In experiments on SnS2 (P-3m1), the formation enthalpy is -0.578 eV/atom (298 K). At the DFT-PBEsol level, tetragonal SnS2 (I-42d) shows an E_form of -0.32 eV/atom.
At the PET-OMat-S (machine-learned potential) level, tetragonal Na4Br3I (I-42m) shows an E_form of -1.55 eV/atom.